Calculated properties

hydroxylated monoclinic HfO2(001) (7.6 bridging OH per nm²) with adsorbed H2, coverage 0.95 per nm², intact
functional: r2SCAN+rVV10
remark: not checked against measurements
E_ads (negative for stable adsorption): -0.13 eV

wurtzite aluminium nitride (P6_3mc, #186), pair made of a Hf dopant on an Al site and an O dopant on a N site, charge +1, spin 1/2, about C1 symmetry
functional: PBEsol on HSE06 geometries
total spin population on the Al atoms: 0.33 electrons
total spin population on the Hf atoms: 0.31 electrons
total spin population on the N atoms: 0.27 electrons
total spin population on the O atoms: 0.09 electrons

α-cristobalite SiO2(101) slab bearing 4.9 single silanols (≡Si-OH) per square nanometer of surface, band of the Mo-N stretch of N bonded to C and Mo (mixed with the C-N stretch of N bonded to C and Mo; rock of CH3 bonded to C; one mode per cell) at the reacting site after the step O-H* + Mo(NtBu)2(NMe2)2 → O-Mo(NtBu)2(NMe2)* + HNMe2, 1.6 nm² cell
functional: GGA-PBEsol
remark: such values missed their lab check in r2SCAN+rVV10; the product may have lower forms
harm. freq.: 1095 cm⁻¹

wurtzite gallium mononitride (P6_3mc, #186), Cr dopant on a Ga site, neutral, 3 unpaired electrons, 1e20 defects/cm³
functional: PBEsol (partly with r2SCAN force constants) + T-matrix and Boltzmann transport
remark: the same calculation in r2SCAN missed its lab check; leaves out scattering by the defect's spin or reorientation; from a small supercell, whose images affect the defect strongly; the force constants are rough; sensitive to a small gap between the defect's levels
mean phonon scattering rate at 1 THz due solely to defect-induced IFC changes: 0.79 ns⁻¹
mean phonon scattering rate at 1.5 THz due solely to defect-induced IFC changes: 5.3 ns⁻¹
mean phonon scattering rate at 2 THz due solely to defect-induced IFC changes: 26 ns⁻¹
mean phonon scattering rate at 3 THz due solely to defect-induced IFC changes: 92 ns⁻¹
mean phonon scattering rate at 4 THz due solely to defect-induced IFC changes: 55 ns⁻¹
mean phonon scattering rate at 6 THz due solely to defect-induced IFC changes: 25 ns⁻¹